{"compound": "Cs2PbO3", "space_group": "Cmcm", "method": "HSE", "optical permittivity ε_opt": 3.54, "refraction index": 1.88, "birefringence": 0.145, "sub-bandgap reflectance": 0.094, "electronic polarizability α_e [Å³ per formula unit]": 14.9}
{"compound": "weberite Na2NiInF7", "method": "HSE", "optical permittivity ε_opt": 2.09, "refraction index": 1.45, "birefringence": 0.014, "sub-bandgap reflectance": 0.033, "electronic polarizability α_e [Å³ per formula unit]": 8.89}
{"compound": "lead titanium oxide (PbTiO3)", "space_group": "P2/c", "method": "r²SCAN", "optical permittivity ε_opt": 4.47, "ε_ionic": 11.2, "refraction index": 2.11, "birefringence": 0.177, "sub-bandgap reflectance": 0.128, "electronic polarizability α_e [Å³ per formula unit]": 10.9, "measured": "PbTiO3 (P4mm): electronic permittivity = 6.25; PbTiO3 (tetragonal, P4mm): refractive index = 2.75 (at 589 nm)"}
{"compound": "LiEuAsS3", "space_group": "P21/c", "method": "HSE", "optical permittivity ε_opt": 5.92, "refraction index": 2.43, "birefringence": 0.234, "sub-bandgap reflectance": 0.174, "electronic polarizability α_e [Å³ per formula unit]": 19.3}
{"compound": "NiPS3", "space_group": "C2/m", "method": "HSE", "optical permittivity ε_opt": 6.41, "refraction index": 2.53, "birefringence": 0.655, "sub-bandgap reflectance": 0.188, "electronic polarizability α_e [Å³ per formula unit]": 14.2}
{"compound": "thortveitite-type Mn2V2O7", "method": "PBEsol+U", "optical permittivity ε_opt": 5.95, "refraction index": 2.44, "birefringence": 0.127, "sub-bandgap reflectance": 0.175, "electronic polarizability α_e [Å³ per formula unit]": 20.8, "maximum polar-mode LO frequency ω_LO [cm^-1]": 954}
{"compound": "orthorhombic FeGaO3", "space_group": "Pna21", "method": "HSE", "optical permittivity ε_opt": 4.61, "refraction index": 2.15, "birefringence": 0.070, "sub-bandgap reflectance": 0.133, "electronic polarizability α_e [Å³ per formula unit]": 6.82}
{"compound": "strontium tin selenide (SrSnSe2)", "space_group": "Cm", "method": "HSE", "optical permittivity ε_opt": 11.2, "refraction index": 3.34, "birefringence": 0.601, "sub-bandgap reflectance": 0.291, "electronic polarizability α_e [Å³ per formula unit]": 21.7}
{"compound": "Gd3(BO3)2F3", "space_group": "C2/c", "method": "HSE", "optical permittivity ε_opt": 3.12, "refraction index": 1.77, "birefringence": 0.051, "sub-bandgap reflectance": 0.077, "electronic polarizability α_e [Å³ per formula unit]": 16.0}
{"compound": "Sr3SiO5", "space_group": "I4/mcm", "method": "HSE", "optical permittivity ε_opt": 3.15, "refraction index": 1.78, "birefringence": 0.001, "sub-bandgap reflectance": 0.078, "electronic polarizability α_e [Å³ per formula unit]": 12.7, "measured": "Sr3SiO5 (P4/ncc): refractive index = 1.795 (at 589 nm, greatest principal value)"}
{"compound": "zinc gold gallium telluride (Zn2AuGaTe4)", "space_group": "I-42m", "method": "HSE", "optical permittivity ε_opt": 9.13, "refraction index": 3.02, "birefringence": 0.037, "sub-bandgap reflectance": 0.253, "electronic polarizability α_e [Å³ per formula unit]": 40.1}
{"compound": "Sr3SbAs", "space_group": "Pmmn", "method": "HSE", "optical permittivity ε_opt": 7.69, "refraction index": 2.77, "birefringence": 0.058, "sub-bandgap reflectance": 0.221, "electronic polarizability α_e [Å³ per formula unit]": 29.0}
{"compound": "manganese zirconium sulfide (MnZrS3)", "space_group": "P21/m", "method": "r2SCAN and PBEsol+U", "optical permittivity ε_opt": 11.3, "ε_ionic": 9.07, "refraction index": 3.36, "birefringence": 0.363, "sub-bandgap reflectance": 0.293, "electronic polarizability α_e [Å³ per formula unit]": 17.4}
{"compound": "TeSe2O6", "space_group": "P21/c", "method": "HSE", "optical permittivity ε_opt": 4.43, "refraction index": 2.10, "birefringence": 0.250, "sub-bandgap reflectance": 0.127, "electronic polarizability α_e [Å³ per formula unit]": 18.9}
{"compound": "sodium sulfide (NaS2)", "space_group": "I-42d", "method": "r²SCAN", "optical permittivity ε_opt": 4.24, "ε_ionic": 3.98, "refraction index": 2.06, "birefringence": 0.211, "sub-bandgap reflectance": 0.120, "electronic polarizability α_e [Å³ per formula unit]": 8.40}
{"compound": "calcium cobalt rhodium oxide (Ca3CoRhO6)", "space_group": "P-1", "method": "HSE", "optical permittivity ε_opt": 5.14, "refraction index": 2.27, "birefringence": 0.579, "sub-bandgap reflectance": 0.151, "electronic polarizability α_e [Å³ per formula unit]": 18.1}